Simulation summary

## ordered PtGe0.25Si0.75 (space group Pm, #6)
DFT-PBE results
volume: 15.9 Å³ per atom